First-principles data

wet-etch step in which aqueous OH⁻ breaks the Si-O bond of the SiO$_2$ cluster model Si(OH)$_3$-OSiH$_3$, associative attack at 1 molar etchant, with 2 more water molecules included explicitly by DLPNO-CCSD(T)/CBS//B3LYP-D4 plus ωB97M-V/SMD solvation (remark: this method missed its lab check) → ΔG‡(25 °C, largest rise from reactants or any earlier minimum) 52.9 kJ/mol, log10 of the per-bond transition state theory rate in s⁻¹ at 25 °C in 1 M etchant 3.5
aqueous oxidation of the Si-Si bond of Si(AsH2)(SiH3)(OH)-SiH3 (a cluster model of silicon with arsenic) by H2O2, multistep oxidation in 1 M etchant with 3 extra explicit solvent waters by ωB97M-V/SMD//B3LYP-D4 (remark: this method missed its lab check) → ΔG‡(25 °C, largest rise from reactants or any earlier minimum) 108.9 kJ/mol, log10 of the per-bond transition state theory rate in s⁻¹ at 25 °C in 1 M etchant -6.3, log_10 of the per-bond second-order Eyring rate constant (M⁻¹ s⁻¹) at 25 °C in the dilute limit -6.3
aqueous cleavage of the Si-O bond of Si(OCH3)2(CH=CH2)-OCH3 by acid hydrolysis with H3O⁺, associative attack at 1 molar etchant, with 3 more water molecules included explicitly by DLPNO-CCSD(T)/CBS//B3LYP-D4 plus ωB97M-V/SMD solvation (remark: this method missed its lab check; probably too high, as the hydronium must stay beside the bond) → ΔG‡(25 °C, largest rise from reactants or any earlier minimum) 80.9 kJ/mol, log10 of the per-bond transition state theory rate in s⁻¹ at 25 °C in 1 M etchant -1.4
aqueous oxidation of the Si-Si bond of SiH(OH)-Si on an edge of a ten-atom cage cut from silicon and capped with H, as on a (100) face (a cluster model of silicon) by peracetic acid, +3 explicit H₂O, c(etchant) = 1 mol/L, stepwise oxidation, alternative to the most favorable path found by PBE0-D3(BJ)/SMD//B3LYP-D4 (remark: this method missed its lab check) → ΔG‡(25 °C, largest rise from reactants or any earlier minimum) 79.3 kJ/mol
reaction of HF$_2$⁻(aq) with the low-k SiOCH model cluster Si(OH)$_3$-CH$_3$ that cleaves the Si–C bond, 1 M etchant, 3 more waters treated explicitly, associative channel, distinct from the lowest-lying path found by DLPNO-CCSD(T)/CBS//B3LYP-D4 plus ωB97M-V/SMD solvation (remark: this method missed its lab check) → ΔG‡(25 °C, largest rise from reactants or any earlier minimum) 164.0 kJ/mol
cleavage of the Si–N bond of the silicon nitride cluster model Si(NH$_2$)$_2$(OH)-NH$_2$ by H$_3$PO$_4$ in aqueous solution, associative attack at 1 molar etchant, with 3 more water molecules included explicitly by r2SCAN-D4/SMD//B3LYP-D4 (remark: this method missed its lab check; ωB97M-V's Si-N barriers are far below those from measured etch rates) → ΔG‡(25 °C, largest rise from reactants or any earlier minimum) 43.8 kJ/mol, log10 of the per-bond transition state theory rate in s⁻¹ at 25 °C in 1 M etchant 5.1
the aqueous cleavage of the Si-Sb bond of SiH2(OH)-SbH2 (a cluster model of antimony-doped silicon) by water, 3 further explicit waters, in pure water, direct path with no adduct by ωB97M-V/C-PCM//B3LYP-D4 (remark: this method missed its lab check) → ΔG‡(25 °C, largest rise from reactants or any earlier minimum) 59.2 kJ/mol, log10 of the pseudo-first-order Eyring rate constant per bond in s⁻¹ at 25 °C in pure water 2.4
the aqueous cleavage of the Si-N bond of Si(NH2)2-NH in the ring Si(NH2)2NH(SiH2NH)2 (a cluster model of silicon nitride) by OH⁻, 3 further explicit waters, etchant at 1 mol/L, associative path by PBE0-D3(BJ)/SMD//B3LYP-D4 (remark: this method missed its lab check; ωB97M-V's Si-N barriers are far below those from measured etch rates) → ΔG‡(25 °C, largest rise from reactants or any earlier minimum) 64.6 kJ/mol, log10 of the per-bond transition state theory rate in s⁻¹ at 25 °C in 1 M etchant 1.5
HF-assisted Si(NH$_2$)$_2$(OH)-NHSiH$_3$ + H2O reaction (aqueous Si–N cleavage, silicon nitride cluster model), associative attack at 1 molar etchant, with 3 more water molecules included explicitly by LC-ωPBE-D3(BJ)/SMD//B3LYP-D4 (remark: this method missed its lab check; probably overstates the barrier, as another protonated group would leave first; ωB97M-V's Si-N barriers are far below those from measured etch rates) → Δ‡G at 25 °C (greatest increase from the reactants or any preceding local minimum, counting those off the path) 53.6 kJ/mol, log10 of the per-bond transition state theory rate in s⁻¹ at 25 °C in 1 M etchant 3.4
the aqueous cleavage of the Ge-N bond of Ge(OH)3-NHGeH3 (a cluster model of germanium oxynitride) by HF with H3O⁺, 3 further explicit waters, etchant at 1 mol/L, its parts already together, associative path by PBE0-D3(BJ)/SMD//B3LYP-D4 (remark: this method missed its lab check) → ΔG‡(25 °C, largest rise from reactants or any earlier minimum) 54.7 kJ/mol, log10 of the reaction rate per bond in 1/s from the Eyring equation at 25 °C with the preassociated etchant complex at 1 M 3.2
aqueous cleavage of the Si-N bond of Si(OH)3-N(SiH3)2 (a cluster model of silicon nitride) by water (helped by NH4⁺), associative attack at 1 molar etchant, with 3 more water molecules included explicitly by PBE0-D3(BJ)/SMD//B3LYP-D4 (remark: this method missed its lab check; ωB97M-V's Si-N barriers are far below those from measured etch rates) → ΔG‡(25 °C, largest rise from reactants or any earlier minimum) 97.0 kJ/mol, log10 of the per-bond transition state theory rate in s⁻¹ at 25 °C in 1 M etchant -4.2
Ge–Si bond oxidation in Ge(SiH$_3$)F$_2$-SiH$_3$ (SiGe model cluster) by aqueous HO$_2$⁻, multistep oxidation in 1 M etchant with 3 extra explicit solvent waters by r2SCAN-D4/SMD//B3LYP-D4 (remark: this method missed its lab check; ωB97M-V's barriers for Ge and SiGe are far above those from measured etch rates) → Δ‡G at 25 °C (greatest increase from the reactants or any preceding local minimum, counting those off the path) 54.4 kJ/mol, log10 of the per-bond transition state theory rate in s⁻¹ at 25 °C in 1 M etchant 3.3
breaking of the Ge-Sn bond in a cluster model of GeSn, GeH$_3$-SnH$_3$, on reaction with HF in the aqueous phase, 3 extra explicit H2O, [etchant] = 1 M, direct, adduct-free alternative to the lowest pathway found by ωB97M-V/C-PCM//B3LYP-D4 (remark: this method missed its lab check; rough, as a constrained structure stands in for a saddle) → ΔG‡(25 °C, largest rise from reactants or any earlier minimum) 166.4 kJ/mol
HF$_2$⁻ attack on SiF$_3$-H in water leading to Si–H cleavage, 1 M etchant, 3 more waters treated explicitly, associative channel, distinct from the lowest-lying path found by PBE0-D3(BJ)/SMD//B3LYP-D4 (remark: this method missed its lab check; rough, as a constrained structure stands in for a saddle) → ΔG‡(25 °C, largest rise from reactants or any earlier minimum) 32.4 kJ/mol
aqueous cleavage of the Si-O bond of Si(OH)2-O in the ring Si(OH)2O(Si(OH)2O)3 (a cluster model of SiO2) by acid hydrolysis with H3O⁺, 1 M etchant, 3 more waters treated explicitly, associative channel, distinct from the lowest-lying path found by LC-ωPBE-D3(BJ)/SMD//B3LYP-D4 (remark: this method missed its lab check; probably too high, as the hydronium must stay beside the bond) → ΔG‡(25 °C, largest rise from reactants or any earlier minimum) 88.2 kJ/mol
wet-chemical oxidation of silicon by an aqueous HF/H$_2$O$_2$ mixture as modeled at the Si-Si bond of the Si(SiH$_3$)$_2$(OH)-SiH$_3$ cluster, one-step oxidation mechanism, with 3 additional explicit waters, etchant as a preformed complex at 1 M by r2SCAN-D4/SMD//B3LYP-D4 (remark: this method missed its lab check) → ΔG‡(25 °C, largest rise from reactants or any earlier minimum) 61.5 kJ/mol, log10 of the reaction rate per bond in 1/s from the Eyring equation at 25 °C with the preassociated etchant complex at 1 M 2.0
Si(OH)$_3$-SiH$_3$ + HF + H$_3$O⁺ (aqueous Si–Si cleavage, Si cluster model), with 3 extra water molecules treated explicitly, 1 mol L⁻¹ preassembled etchant, via an associative pathway by PBE0-D3(BJ)/SMD//B3LYP-D4 (remark: this method missed its lab check) → ΔG‡(25 °C, largest rise from reactants or any earlier minimum) 100.4 kJ/mol, log10 of the reaction rate per bond in 1/s from the Eyring equation at 25 °C with the preassociated etchant complex at 1 M -4.8
wet-etch step in which aqueous OH⁻ breaks the Al-N bond of the AlN cluster model Al(OH)$_2$(H$_2$O)-NHAl(OH)$_2$(H$_2$O), 1 M etchant, +3 explicit H2O, hydrolytic cleavage by ωB97M-V/C-PCM//B3LYP-D4 (remark: this method missed its lab check; the metal has fewer neighbors than in many solids, so may react far more easily than its film; the metal may hold too few waters; ωB97M-V's barriers on metals are below measured ones; forms with a further bridge, which can be much lower, were left out) → ΔG‡(25 °C, largest rise from reactants or any earlier minimum) 38.7 kJ/mol, log10 of the per-bond transition state theory rate in s⁻¹ at 25 °C in 1 M etchant 6.0
aqueous cleavage of the Al-N bond of [Al(OH)3-NH2]⁻ (a cluster model of AlN in an alkali) by acid hydrolysis with H3O⁺, 1 M etchant, +3 explicit H2O, hydrolytic cleavage by LC-ωPBE-D3(BJ)/SMD//B3LYP-D4 (remark: this method missed its lab check; the metal has fewer neighbors than in many solids, so may react far more easily than its film; the metal may hold too few waters; ωB97M-V's barriers on metals are below measured ones) → ΔG‡(25 °C, largest rise from reactants or any earlier minimum) 31.1 kJ/mol, log10 of the per-bond transition state theory rate in s⁻¹ at 25 °C in 1 M etchant 7.3
neutral Y–O bond hydrolysis in Y(OH)$_2$(H$_2$O)–OY(OH)$_2$(H$_2$O) (Y$_2$O$_3$ cluster model) in water, hydrolysis in pure water, 3 additional explicit water molecules by PBE0-D3(BJ)/SMD//B3LYP-D4 (remark: this method missed its lab check; rough, as its top isn't a saddle; the metal has fewer neighbors than in many solids, so may react far more easily than its film; the metal may hold too few waters; ωB97M-V's barriers on metals are below measured ones; forms with a further bridge, which can be much lower, were left out) → ΔG‡(25 °C, largest rise from reactants or any earlier minimum) 26.9 kJ/mol, log10 of the pseudo-first-order Eyring rate constant per bond in s⁻¹ at 25 °C in pure water 8.1
the aqueous oxidation of the Ge-Si bond of Ge(SiH3)(OH)2-SiH3 (a cluster model of SiGe) by peracetic acid, 3 further explicit waters, etchant at 1 mol/L, multistep oxidation by ωB97M-V/C-PCM//B3LYP-D4 (remark: this method missed its lab check; ωB97M-V's barriers for Ge and SiGe are far above those from measured etch rates) → ΔG‡(25 °C, largest rise from reactants or any earlier minimum) 79.2 kJ/mol, log10 of the per-bond transition state theory rate in s⁻¹ at 25 °C in 1 M etchant -1.1
aqueous-phase H$_2$O$_2$ oxidation of the Ge-H bond in the GeH(GeH$_3$)$_2$-H cluster model of Ge, 3 additional explicit water molecules, 1 M etchant, single-step oxidation by PBE0-D3(BJ)/SMD//B3LYP-D4 (remark: this method missed its lab check; B3LYP-D4 and ωB97M-V disagree, so the saddle may be misplaced; ωB97M-V's barriers for Ge and SiGe are far above those from measured etch rates) → ΔG‡(25 °C, largest rise from reactants or any earlier minimum) 123.5 kJ/mol, log10 of the per-bond transition state theory rate in s⁻¹ at 25 °C in 1 M etchant -8.9
aqueous cleavage of the Si-O bond of Si(OH)3-OH by two HF, 1 M pre-complexed etchant, +3 explicit H2O, associative route, alternative to the lowest route found by PBE0-D3(BJ)/SMD//B3LYP-D4 (remark: this method missed its lab check) → ΔG‡(25 °C, largest rise from reactants or any earlier minimum) 62.3 kJ/mol
breaking of the Ti-O bond in a cluster model of TiO$_2$, Ti(OH)$_3$-OTi(OH)$_3$, on reaction with F⁻ in the aqueous phase, pathway other than the lowest located, new ligand first coordinates at the metal center, 3 additional waters treated explicitly, 1 molar etchant by PBE0-D3(BJ)/SMD//B3LYP-D4 (remark: this method missed its lab check; the metal has fewer neighbors than in many solids, so may react far more easily than its film; the metal may hold too few waters; ωB97M-V's barriers on metals are below measured ones; forms with a further bridge, which can be much lower, were left out) → ΔG‡(25 °C, largest rise from reactants or any earlier minimum) 43.9 kJ/mol